First-principles data

Q: What does DFT-PBE give for A-type O3Y2 [P-3m1] (under an applied pressure of 10 GPa)?
A: The electron effective mass is 0.81 m₀.

Task: estimate the DFT (LDA) result for trigonal AlBGa2N4 [P3m1].
Answer: electron effective mass 0.33 m₀

Task: estimate the PBE+D3(BJ) result for γ-InSe (+3% [0001] uniaxial strain, lateral dimensions fixed).
Answer: strain energy per atom 2.395 meV/atom and uniaxial normal stress (compression negative) 0.801 GPa

Task: estimate the DFT-r2SCAN result for orthorhombic As3LaO9 [C2221] (at the lattice parameters of LaP3O9).
Answer: electron effective mass 0.61 m₀

Q: What does LAK give for tetragonal NiRu2 [I4/mmm]?
A: The average DOS within approximately ±0.2 eV of the Fermi level is 1.155 states/eV per atom and the mean magnitude of the group velocity on the Fermi surface is 3.939 10⁵ m/s.

Q: What does DFT (LDA) give for monoclinic Al5As2InN4 [Cm]?
A: The computed band gap is 0.00 eV.

Task: estimate the DFT-r2SCAN result for monoclinic MoSeTe [Pm].
Answer: hole effective mass (harmonic mean over directions) 1.515 m₀

Q: What does DFT-r2SCAN give for trigonal Be2HgS6Zn3 [P3m1]?
A: The hole effective mass (harmonic mean over directions) is 0.631 m₀.